## intermetallic Ca₃Mg₂Al₇, (100) film, about 14 Å thick (on the ordered crystal's own axes)
SCAN+rVV10 results
remark: doubtful: a label or description may not fit the structure that was computed
DOS within ~0.2 eV of EF: 0.399 states/eV per atom